Simulation summary

Task: estimate the r2SCAN+rVV10 result for the reaction Al(dmae)* + 2 F* → Al vacancy + AlF2(dmae)(g) (dmae = 2-dimethylaminoethoxide) at a top Al atom (originally bonded to 3 O and 3 F) on fluorinated α-Al2O3(0001), with 15.3 F per nm² (1.37 nm² cell) (remark: not checked against measurements).
Answer: energy change on desorption of the etch product 3.85 eV

Task: estimate the rev-vdW-DF2//r2SCAN+rVV10 result for the reaction Li(Me2amd)* → Li vacancy + Li(Me2amd)(g) (Me2amd = N,N'-dimethylacetamidinate) at a top Li atom (originally bonded to 5 F) on LiF(100) (1.18 nm² slab cell) (remark: not checked against measurements).
Answer: energy change on desorption of the etch product 2.14 eV

Task: estimate the ωB97M-V//r2SCAN+rVV10 result for the reaction GaCl2* + F* → Ga vacancy + GaFCl2(g) at a top Ga atom (originally bonded to 6 F) on GaF3(01-12) at its sixfold site (2.01 nm² cell) (remark: not checked against measurements; a state may be metastable).
Answer: energy change on desorption of the etch product 3.64 eV

Task: estimate the rev-vdW-DF2//r2SCAN+rVV10 result for the reaction InBr3* → In vacancy + InBr3(g) at a top In atom (originally bonded to 6 F) on InF3(01-12) (1.17 nm² slab cell) (remark: not checked against measurements; a state may be metastable).
Answer: energy change on desorption of the etch product 2.59 eV

Task: estimate the r2SCAN+rVV10 result for the reaction Co(hfac)2* + 2 H* (on O) → Co vacancy holding 2 H + Co(hfac)2(g) at a top Co atom (originally bonded to 5 O) on adsorbate-free CoO(100) (1.42 nm² slab cell) (remark: not checked against measurements; a structure isn't fully relaxed; another spin state is close in energy; crowded by its periodic images).
Answer: energy change on desorption of the etch product 3.28 eV

Q: What does RPBE//r2SCAN+rVV10 give for the reaction Hf(acac)* + 3 F* → Hf vacancy + HfF3(acac)(g) at a top Hf atom (originally bonded to 6 F) on HfF4 in the amorphous phase (1.39 nm² slab cell) (remark: not checked against measurements; one site of one small amorphous model)?
A: The energy change on desorption of the etch product is 0.95 eV.

Q: What does r2SCAN+rVV10 give for the reaction Co(C2H5)2* → Co vacancy + Co(C2H5)2(g) at a top Co atom (originally bonded to 5 Cl) on CoCl2(10-14) (1.49 nm² slab cell) (remark: not checked against measurements; another spin state is close in energy; its electronic state is in doubt)?
A: The energy change on desorption of the etch product is 2.41 eV.

Task: estimate the rev-vdW-DF2//r2SCAN+rVV10 result for the reaction Zn(NMe2)2* → Zn vacancy + Zn(NMe2)2(g) at a top Zn atom (originally bonded to 5 F) on ZnF2(110) (1.65 nm² slab cell) (remark: not checked against measurements; a state may be metastable).
Answer: energy change on desorption of the etch product 2.69 eV

Task: estimate the HSE06-D3(BJ)//r2SCAN+rVV10 result for the reaction HfBr2* + 2 F* → Hf vacancy + HfF2Br2(g) at a top Hf atom (originally bonded to 6 F) on HfOF2 in the amorphous phase (1.39 nm² slab cell) (remark: not checked against measurements; one site of one small amorphous model).
Answer: energy change on desorption of the etch product 2.68 eV

Task: estimate the ωB97M-V//r2SCAN+rVV10 result for the reaction Ni(OH)2* → Ni vacancy + Ni(OH)2(g) at a top Ni atom (originally bonded to 5 Cl) on NiCl2(10-14) (1.44 nm² slab cell) (remark: not checked against measurements).
Answer: energy change on desorption of the etch product 4.57 eV

Q: What does HSE06-D3(BJ)//r2SCAN+rVV10 give for the reaction Cu(acac)2* → Cu vacancy + Cu(acac)2(g) at a top Cu atom (originally bonded to 4 Cl) on CuCl2(001) (1.67 nm² slab cell) (remark: not checked against measurements; a lower magnetic state may exist; a state is an ion pair, not a neutral adsorbed molecule; a state may be metastable; an electron also moves, which the equation doesn't show; its electronic state is in doubt)?
A: The energy change on desorption of the etch product is 0.69 eV.

Task: estimate the RPBE//r2SCAN+rVV10 result for the reaction Hf(NMe2)3* + Cl* → Hf vacancy + HfCl(NMe2)3(g) at a top Hf atom (originally bonded to 4 O and 3 Cl) on m-HfO2(-111) chlorinated to 9.2 Cl per nm² (1.31 nm² slab cell) (remark: not checked against measurements; includes the strain of a crowded layer; may include a rearrangement of the surface).
Answer: energy change on desorption of the etch product -0.31 eV

Q: What does RPBE//r2SCAN+rVV10 give for the reaction Zn* + 2 Cl* → Zn vacancy + ZnCl2(g) at a top Zn atom (originally bonded to 4 Cl) on δ-ZnCl2(100) (1.82 nm² cell) (remark: not checked against measurements)?
A: The energy change on desorption of the etch product is 1.17 eV.

Q: What does r2SCAN+rVV10 give for the reaction MgH2* → Mg vacancy + MgH2(g) at a top Mg atom (originally bonded to 5 Cl) on MgCl2(10-14) (1.56 nm² cell) (remark: not checked against measurements)?
A: The energy change on desorption of the etch product is 2.72 eV.

Q: What does rev-vdW-DF2//r2SCAN+rVV10 give for the reaction AlCl3* → Al vacancy + AlCl3(g) at a top Al atom (originally bonded to 5 F) on α-AlF3(11-20) (1.39 nm² cell) (remark: not checked against measurements; a state may be metastable)?
A: The energy change on desorption of the etch product is 2.23 eV.

Q: What does ωB97M-V//r2SCAN+rVV10 give for the reaction Zr(dmae)2* + 2 F* → Zr vacancy + ZrF2(dmae)2(g) (dmae = 2-dimethylaminoethoxide) at a top Zr atom (originally bonded to 6 F) on β-ZrF4(100) slab (1.54 nm² slab cell) (remark: not checked against measurements; a state may be metastable)?
A: The energy change on desorption of the etch product is 4.21 eV.

Task: estimate the r2SCAN+rVV10 result for the reaction CuCl(PMe3)* → CuCl(PMe3)(g) at the added Cu atom (originally bonded to 3 Cu) on Cu(111) (one adatom) (1.37 nm² slab cell) (remark: not checked against measurements).
Answer: energy change on desorption of the etch product 2.12 eV

Q: What does ωB97M-V//r2SCAN+rVV10 give for the reaction Hf(hfac)4* + 4 H* (on O) → Hf vacancy holding 4 H + Hf(hfac)4(g) at a top Hf atom (originally bonded to 6 O) on clean m-HfO2(-111) (1.31 nm² slab cell) (remark: not checked against measurements; a state may be metastable; crowded by its periodic images)?
A: The energy change on desorption of the etch product is 3.85 eV.

Task: estimate the rev-vdW-DF2//r2SCAN+rVV10 result for the reaction Ga(tfac)3* + 3 H* (on O) → Ga vacancy holding 3 H + Ga(tfac)3(g) (tfac = trifluoroacetylacetonate) at a top Ga atom (originally bonded to 3 O) on bare β-Ga2O3(010) (1.37 nm² cell) (remark: not checked against measurements; a state may be metastable; crowded by its periodic images; the surface is metastable, as it has a lower form).
Answer: energy change on desorption of the etch product 3.31 eV

Q: What does rev-vdW-DF2//r2SCAN+rVV10 give for the reaction La(CH3)* + 2 Cl* → La vacancy + LaCl2(CH3)(g) at a top La atom (originally bonded to 8 Cl) on LaCl3(10-10) (1.96 nm² slab cell) (remark: not checked against measurements)?
A: The energy change on desorption of the etch product is 4.32 eV.

Q: What does HSE06-D3(BJ)//r2SCAN+rVV10 give for the reaction Ba* + 2 F* → Ba vacancy + BaF2(g) at a top Ba atom (originally bonded to 7 F) on BaF2(111) (1.48 nm² slab cell) (remark: not checked against measurements)?
A: The energy change on desorption of the etch product is 5.87 eV.

Task: estimate the HSE06-D3(BJ)//r2SCAN+rVV10 result for the reaction Ca(acac)2* → Ca vacancy + Ca(acac)2(g) at a top Ca atom (originally bonded to 7 F) on CaF2(111) (1.52 nm² slab cell) (remark: not checked against measurements; crowded by its periodic images).
Answer: energy change on desorption of the etch product 4.58 eV

Q: What does rev-vdW-DF2//r2SCAN+rVV10 give for the reaction YH3* → Y vacancy + YH3(g) at a top Y atom (originally bonded to 8 F) on YF3(010) (1.66 nm² cell) (remark: not checked against measurements)?
A: The energy change on desorption of the etch product is 6.04 eV.

Task: estimate the rev-vdW-DF2//r2SCAN+rVV10 result for the reaction ZnCl2(TMEDA)* + 2 H* (on O) → Zn vacancy holding 2 H + ZnCl2(TMEDA)(g) (TMEDA = tetramethylethylenediamine) at a top Zn atom (originally bonded to 3 O) on clean wurtzite ZnO(10-10) surface (1.34 nm² slab cell) (remark: not checked against measurements; a state may be metastable).
Answer: energy change on desorption of the etch product 2.56 eV

Task: estimate the rev-vdW-DF2//r2SCAN+rVV10 result for the reaction IrCl2(PMe3)* → IrCl2(PMe3)(g) at the added Ir atom (originally bonded to 3 Ir) on Ir(111) with an adatom (1.59 nm² cell) (remark: not checked against measurements; a state may be metastable).
Answer: energy change on desorption of the etch product 3.87 eV

Q: What does r2SCAN+rVV10 give for the reaction Ti(CH3COO)4* + 4 H* (on O) → Ti vacancy holding 4 H + Ti(CH3COO)4(g) at a top Ti atom (originally bonded to 5 O) on clean TiO2(110) (rutile) (1.15 nm² slab cell) (remark: not checked against measurements; a state may be metastable; crowded by its periodic images; sensitive to the slab's thickness)?
A: The energy change on desorption of the etch product is 3.21 eV.

Task: estimate the ωB97M-V//r2SCAN+rVV10 result for the reaction HfBr3* + F* → Hf vacancy + HfFBr3(g) at a top Hf atom (originally bonded to 6 F) on HfF4(100) (1.52 nm² cell) (remark: not checked against measurements; a state may be metastable).
Answer: energy change on desorption of the etch product 3.05 eV

Task: estimate the rev-vdW-DF2//r2SCAN+rVV10 result for the reaction In(Me2amd)3* → In vacancy + In(Me2amd)3(g) (Me2amd = N,N'-dimethylacetamidinate) at a top In atom (originally bonded to 3 O and 3 F) on fluorinated (111) surface of cubic bixbyite In2O3, 3.4 F atoms/nm² (1.78 nm² slab cell) (remark: not checked against measurements; a state may be metastable).
Answer: energy change on desorption of the etch product 2.75 eV

Task: estimate the HSE06-D3(BJ)//r2SCAN+rVV10 result for the reaction La(acac)2* + F* → La vacancy + LaF(acac)2(g) at a top La atom (originally bonded to 9 F) on LaF3(0001) (1.33 nm² slab cell) (remark: not checked against measurements; a state may be metastable).
Answer: energy change on desorption of the etch product 5.31 eV

Task: estimate the r2SCAN+rVV10 result for the reaction Pd(PMe3)* + 2 Cl* → Pd vacancy + PdCl2(PMe3)(g) at a top Pd atom (originally bonded to 4 Cl) on alpha-PdCl2(110) (1.55 nm² slab cell) (remark: not checked against measurements).
Answer: energy change on desorption of the etch product 3.47 eV

Task: estimate the rev-vdW-DF2//r2SCAN+rVV10 result for the reaction Sn(HCOO)4* + 4 H* (on O) → Sn vacancy holding 4 H + Sn(HCOO)4(g) at a top Sn atom (originally bonded to 5 O) on bare rutile SnO2(110) (1.29 nm² cell) (remark: not checked against measurements; a state may be metastable; sensitive to the slab's thickness; the last uptake includes an O atom's return to its site).
Answer: energy change on desorption of the etch product 2.72 eV

Q: What does RPBE//r2SCAN+rVV10 give for the reaction Ni(CH3)2* → Ni vacancy + Ni(CH3)2(g) at a top Ni atom (originally bonded to 5 F) on NiF2(110) (1.20 nm² slab cell) (remark: not checked against measurements; another spin state is close in energy; includes a rearrangement of the surface)?
A: The energy change on desorption of the etch product is 1.17 eV.